DFT results

compound & system & method & remark & harmonic frequency ω of the band's lowest-frequency mode [cm⁻¹] & max. harmonic freq. in the band [cm⁻¹] \\
\hline
α-cristobalite SiO2(101) with 4.9 NH2 per nm² & band of the symmetric N-H stretch of NH2 bonded to Si (2 modes per cell) at the reacting site after the step N-H* + HfCl4 → N-HfCl3* + HCl, 1.6 nm² cell & r2SCAN+rVV10 & such values missed their lab check in r2SCAN+rVV10; one of several forms of this termination; the product may have lower forms & 3475 & 3488 \\